DFT results

| Formula | Theory | Remark | Dielectric constant κ (static) |
|---|---|---|---|
| melt-quenched amorphous Hf25.3Lu15.5O29.6N29.6 | DFT (r2SCAN) | a learned potential made the glass | 21.2 |
| melt-quenched amorphous Zr19.3Si11.5La3O66.2 | DFT (r2SCAN) | a learned potential made the glass | 14.8 |
| melt-quenched amorphous Ta16.5La14.9Hf1.7O66.9 | DFT (r2SCAN) | a learned potential made the glass | 21.0 |
| melt-quenched amorphous Zn28.3Ga17.4O54.3 | DFT (r2SCAN) | a learned potential made the glass | 12.4 |
| amorphous Ge29As5Se66 | DFT (r2SCAN) | a learned potential made the glass | 8.56 |
| melt-quenched amorphous Zn25.8Ge11.2Al6O57.1 | DFT (r2SCAN) | a learned potential made the glass | 11.1 |
| melt-quenched amorphous La16.6Ti14.6Ba7.3O61.5 | DFT (r2SCAN) | a learned potential made the glass | 20.8 |
| melt-quenched amorphous germanium-antimony-selenium (21 at.% Ge, 25 at.% Sb and 54 at.% Se) | DFT (r2SCAN) | a learned potential made the glass | 20.9 |
| amorphous Si68P19Zr13 oxide | DFT (r2SCAN) | a learned potential made the glass | 5.07 |
| melt-quenched amorphous phosphorus-selenium-sulfur (5 at.% P, 10 at.% Se and 85 at.% S) | DFT (r2SCAN) | a learned potential made the glass | 5.15 |
| melt-quenched amorphous germanium-silicon-selenium (23 at.% Ge, 17 at.% Si and 60 at.% Se) | DFT (r2SCAN) | a learned potential made the glass | 11.9 |
| amorphous Zn74Ge20In6 oxide | DFT (r2SCAN) | a learned potential made the glass | 11.7 |